{"compound": "LiBSiO4", "space_group": "I-4", "method": "HSE06", "lattice constant a [Å]": 4.397, "unit cell dimension c [Å]": 6.842, "volumetric mass density [g/cc]": 2.757, "mean nearest-neighbour (NN) spacing [Å]": 1.570, "experiment": "a = 4.399, c = 6.837 Å"}
{"compound": "Cs2ThPbSeS3", "space_group": "No. 6", "method": "HSE06", "heat of formation [eV/atom]": -1.51}